When Zn3CdSSeTe2 in Pmm2 is calculated with r2SCAN+rVV10 (remark: doubtful: it includes the strain energy of another functional's geometry), the mixing enthalpy with respect to Pmm2 Cd4SSeTe2 and Pmm2 Zn4SSeTe2 is 7.819 meV atom⁻¹.